First-principles data

At the DD-PBE0 on HSE06 geometries level, interstitial C in monoclinic HfO2 (P21/c) (charge +1, spin 1/2, about C1 symmetry, nucleus: Hf with 7 O at 2.04 to 2.32 Å, 3.35 Å from the atom with the most spin) (remark: the isotropic part lacks core polarization) shows an isotropic ¹⁷⁷Hf hyperfine coupling a of 15.3 MHz and an axial ¹⁷⁷Hf hyperfine coupling b (A∥ = a + 2b) of 1.19 MHz.